Simulation summary

tin diselenide in P63/mmc, No. 194
functional: HISS+SOC
remark: doubtful: it includes the strain energy of another functional's geometry
E − E_1T: 337.9 meV/atom